First-principles data

r2SCAN+U run on Cr2BaF6 (space group I4_122, no. 98) finished: calculated density = 4.24 g cm⁻³
DFT-PBE run on VSrLiS4 (space group I-4, no. 82) finished: calculated density = 2.70 g cm⁻³, energy above the convex hull of competing phases = 39 meV/atom, cohesive energy (E_coh) = 4.25 eV/atom
DFT (r2SCAN) run on Ru6Ta7B8 (space group P6/m, no. 175) finished: computed bandgap = 0.00 eV
HSEsol run on PtBaF6 (space group R-3, no. 148) finished: computed direct band gap = 5.07 eV, calculated density = 6.62 g cm⁻³, energy above the convex hull of competing phases = -206 meV/atom
DFT (r2SCAN) run on K2Ca2CuO2(CO3)2 (space group Ccce) finished: volume per atom = 12.4 Å3/atom
hybrid DFT (HSE06) run on KGaSe2 (space group I-42d) finished: computed direct band gap = 2.73 eV
r2SCAN+rVV10 run on HgCs2I4 (space group Pnma, no. 62) finished: magnetization M = 0.00 μB per atom
r2SCAN+U run on V2KCsF6 (space group P6_3/mmc, no. 194) finished: maximum local moment m_max = 2.25 μ_B, saturation magnetisation μ_0M_s = 0.00 T, energy of the lowest non-ferromagnetic order relative to the ferromagnetic state = -66 meV per magnetic atom
DFT (r2SCAN) run on CoWB (space group Pnma, no. 62) finished: magnetization M = 0.00 μB per atom
DFT (r2SCAN) run on YHfF7 (space group P21) finished: magnetization M = 0.00 μB per atom
DFT (r2SCAN) run on YNi4CuSi3 (space group Cmcm) finished: magnetization M = 0.00 μB per atom
r2SCAN+U run on MnRb2Br4 (space group I4/mmm, no. 139) finished: calculated density = 3.70 g cm⁻³, energy above the convex hull of competing phases = 6 meV/atom